DFT results

compound  space group  system  method  density of states effective mass of holes calculated with the HSE06 hybrid functional [m_e]
Ag₂Br₄Ge  Cm, #8  -  HSE06 with spin-orbit coupling where it matters, at 300 K  0.33
AlIn₃S₈Tl₄  Cc, #9  carriers: holes  HSE06 with spin-orbit coupling where it matters, at 300 K  0.52